We ran DD-PBE0 on HSE06 geometries on a Mn interstitial defect in diamond cubic Si [Fd-3m, #227] (charge +2, spin 5/2, about Td symmetry, nucleus: Si with 4 Si at 2.35 to 2.36 Å, 4.54 Å from the atom with the most spin, mean of 12 alike) and found that its N↑ − N↓ in the atom's Voronoi cell is 0.008 electrons.